Formula; Space group; Method; Remark; Incompressibility [GPa]; observed
MnCuNi2Al4; P4/mmm, tetragonal; DFT-PBEsol; -; 147; -
CuAg7; I4/mmm; SevenNet-0 (machine-learned potential); doubtful; 93; -
Cr7Ni; Im-3m, cubic; DFT-PBEsol; doubtful; 223; -
Co2Pt2Fe; Imm2, orthorhombic; EAM (force field); -; 198; -
Cu4Ag3In3Sn2; R3m; PET-OMat-S (machine-learned potential); -; 65; -
YIn2BiTe4; P2/m, monoclinic; DFT-PBEsol; doubtful: differences from other cells or methods may come from unequal k-meshes, smearings or other settings; 35; -
Fe5BSi2; I4/mcm, tetragonal; DFT-PBEsol; -; 213; -
Zr3Ti3Sn2Pb; P-62m; PET-OMat-S (machine-learned potential); -; 106; -
MoFeIr2; Pmmm, orthorhombic; DFT (r2SCAN); not the ground state; 289; -
Y4BiS3; I4/mmm, tetragonal; HSEsol; -; 89; -
HgCd2SSe2; Imm2, orthorhombic; DFT (r2SCAN); -; 54; -
Cs2KAsF6; Fm-3m, cubic; DFT-PBEsol; -; 36; -
RbKCdO2; I4mm, tetragonal; DFT-PBEsol; -; 30; -
As; Pm-3m, cubic; DFT (LDA); doubtful; 92; As (R-3m): bulk modulus = 63.1 GPa (298 K)
Ni2CuSn; Pmmn; PET-OMat-S (machine-learned potential); -; 150; -
LiNbRuGe; F-43m, cubic; DFT (LDA); -; 193; -